{"formula": "W(110)-(2×1)-O (0.5 ML, threefold hollow sites)", "case": "HfCl4 adsorbed on a full inhibitor layer of butanethiol (bound by BuSH → C4H9S* + ½ H2; 5.3 per nm²), less one molecule per cell,, 1.70 nm² cell", "xc": "r²SCAN+rVV10", "remark": "not checked against measurements; the adsorbed precursor has a lower state, perhaps behind a barrier; the reference layer relaxed to a lower form", "energy change on adsorption of the intact molecule (negative if bound) [eV]": -0.51}
{"formula": "bare Cu(111)", "case": "reaction AlHMe2 → AlMe2* + H* (AlHMe2 = hydridodimethylaluminium) at a full inhibitor layer of aniline (bound by aniline → C6H6N* + ½ H2; 5.4 per nm²), less one molecule per cell,, 1.48 nm² cell, gas at 10 Pa", "xc": "transition-state theory on optB88-vdW//r²SCAN+rVV10", "remark": "not checked against measurements; assumes that the H is carried off; with estimated vibrations", "log10 of net reaction events per site per second at 150 °C, disregarding competing reactions": 4.5, "log10 of net reaction events per site per second at 250 °C, disregarding competing reactions": 4.5, "log10 of net reaction events per site per second at 350 °C, disregarding competing reactions": 4.4}
{"formula": "OH-terminated amorphous SiO2 (4.1 OH nm⁻²)", "case": "reaction O-H* + AlHMe2 → O-AlHMe* + CH4 (AlHMe2 = hydridodimethylaluminium), 1.45 nm² cell", "xc": "optB88-vdW//r²SCAN+rVV10", "remark": "not checked against measurements; one patch of a glass that a learned potential made; the slab has a lower form", "E(separated products) − E(separated reactants) [eV]": -2.78}
{"formula": "OH-terminated amorphous HfO2 (6.7 OH nm⁻²)", "case": "reaction O-H* + HfCpCl3 → O-HfCl3* + CpH (HfCpCl3 = trichloro(cyclopentadienyl)hafnium) at a full inhibitor layer of acetylacetone (enol) (bound by Hacac + OH* → C5H7O2* + H2O; 3.3 per nm²), 1.19 nm² cell", "xc": "r²SCAN+rVV10", "remark": "a surface atom is drawn up, over an unknown barrier; an unconfirmed saddle; one patch of a glass that a learned potential made", "interatomic distance between the reacting hydrogen and carbon atoms at the transition state [Å]": 1.29, "interatomic distance between the reacting hafnium and oxygen atoms at the transition state [Å]": 1.94, "interatomic distance between the reacting oxygen and hydrogen atoms at the transition state [Å]": 1.39, "shortest reacting Hf–C distance at the TS (of 5) [Å]": 2.65, "TS Hf–C distance (reacting, longest of 5) [Å]": 3.49}
{"formula": "amorphous Si3N4 with 4.3×10¹⁴ cm⁻² NH2 and 4.3×10¹⁴ cm⁻² NH", "case": "bis(cyclopentadienyl)nickel adsorbed, 1.16 nm² cell", "xc": "transition-state theory on ωB97M-V//r²SCAN+rVV10", "remark": "not checked against measurements; one patch of a glass that a learned potential made; the slab has a lower form", "Ea(molecular desorption, 250 °C) in the Arrhenius rate law [eV]": 0.67, "lg(k_des/s⁻¹), molecular desorption, T = 150 °C": 8.3, "lg(k_des/s⁻¹), molecular desorption, T = 250 °C": 9.9, "lg(k_des/s⁻¹), molecular desorption, T = 350 °C": 10.9, "lg(k_des/s⁻¹), molecular desorption, T = 450 °C": 11.6}
{"formula": "bare Ru(0001)", "case": "reaction RuO4 → RuO3* + O* at a full inhibitor layer of butanoic acid (bound by nPrCOOH → C4H7O2* + ½ H2; 6.3 per nm²), less one molecule per cell,, 1.57 nm² cell, gas at 10 Pa", "xc": "transition-state theory on r²SCAN+rVV10", "remark": "not checked against measurements; from a constrained structure, not a true saddle; the adsorbed precursor is ionized, so this holds only at about one per cell; the inhibitors move aside, over an unknown barrier; the rate leaves out the wait in a deeper state, so may be far too fast; the top may be a constrained point on the way into the layer; with estimated vibrations", "Arrhenius activation energy at 250 °C, relative to the adsorbed state [eV]": 0.59, "log10 of the attempt frequency for reaction from the adsorbed state in s⁻¹ at 250 °C": 12.1, "log10 of the forward rate constant from the adsorbed state (s⁻¹) at 250 °C": 6.4}
{"formula": "wurtzite-type CoO(0001) surface with a bridging OH coverage of 5.7 nm⁻² (model of the native oxide of Co)", "case": "reaction O-H* + MoO2Cl2 → O-MoO2Cl* + HCl at a full inhibitor layer of butanethiol (bound by BuSH + OH* → C4H9S* + H2O; 5.7 per nm²), less one molecule per cell,, 1.40 nm² cell", "xc": "rev-vdW-DF2//r²SCAN+rVV10", "remark": "not checked against measurements; this method nearly closes the oxide's gap", "E(separated products) − E(separated reactants) [eV]": -0.18}
{"formula": "OH-terminated amorphous Al2O3 (7.2 OH nm⁻²)", "case": "reaction butanal → butanal* (bound by its C and its O, with one of the surface's OH pulled off it and onto the C in the product's settled form), 1.11 nm² cell", "xc": "optB88-vdW//r²SCAN+rVV10", "remark": "not checked against measurements; one patch of a glass that a learned potential made; the slab has a lower form", "reaction energy before product desorption, relative to the separated reactants, with the surface annealed [eV]": -0.97}
{"formula": "bare TiN(100)", "case": "Mo(CO)6 adsorbed on a full inhibitor layer of isopropanol (bound by iPrOH → C3H7O* + ½ H2; 5.0 per nm²), 1.78 nm² cell", "xc": "r²SCAN+rVV10", "remark": "not checked against measurements; its electronic state is in doubt", "energy change on adsorption of the intact molecule (negative if bound) [eV]": -0.38}
{"formula": "hydroxylated hexagonal La2O3(0001) slab with a surface OH concentration of 10.0 nm⁻²", "case": "tricarbonyl(trimethylenemethane)ruthenium adsorbed on a full inhibitor layer of aniline (bound by aniline + OH* → C6H6N* + H2O; 3.3 per nm²), 1.20 nm² cell", "xc": "optB88-vdW//r²SCAN+rVV10", "remark": "not checked against measurements; includes a rearrangement of the surface; the slab has a lower form; the surface has many forms, and lower ones may exist", "energy change on adsorption of the intact molecule (negative if bound) [eV]": -0.92}
{"formula": "bare Mo(110) slab", "case": "reaction AlCl3 → AlCl2* + Cl* at a full inhibitor layer of butanethiol (bound by BuSH → C4H9S* + ½ H2; 5.9 per nm²), 1.54 nm² cell", "xc": "rev-vdW-DF2//r²SCAN+rVV10", "remark": "not checked against measurements; other bonds change too; the inhibitors move aside, over an unknown barrier", "E(adsorbed products) − E(separated reactants) [eV]": -0.49}
{"formula": "OH-terminated amorphous InGaZnO4 (6.9 OH nm⁻²)", "case": "reaction HfCp(NMe2)3 → Hf(C5H5)(NMe2)2* + NMe2* (with further changes of bonds; HfCp(NMe2)3 = (cyclopentadienyl)tris(dimethylamido)hafnium), 1.16 nm² cell", "xc": "r²SCAN+rVV10", "remark": "crowded by its periodic images; one patch of a glass that a learned potential made; the slab has a lower form", "dTS(Hf–O) of the bond formed in the reaction [Å]": 2.08, "dTS(N–Ga) of the bond formed in the reaction [Å]": 2.02, "Hf–N separation at the saddle point for the bond that breaks [Å]": 3.73, "lower bound on the magnitude of the imaginary vibrational frequency at the transition state [1/cm]": 478}
{"formula": "wurtzite-phase ZnO(0001) hydroxylated to a coverage of 5.6 bridge-bonded OH per nm²", "case": "reaction O-H* + Ru(EtCp)2 → O-Ru(EtCp)* + EtCpH (Ru(EtCp)2 = bis(ethylcyclopentadienyl)ruthenium), 1.08 nm² cell, gas at 10 Pa", "xc": "transition-state theory on r²SCAN+rVV10", "remark": "this method missed its lab check on sticking probabilities; a higher saddle may lie on the way; the polar slab has an unscreened field", "log10 of net reaction events per site per second at 150 °C, disregarding competing reactions": -12.3, "log10 of net reaction events per site per second at 250 °C, disregarding competing reactions": -9.1, "log10 of net reaction events per site per second at 350 °C, disregarding competing reactions": -7.2, "log10 of net reaction events per site per second at 450 °C, disregarding competing reactions": -6.2}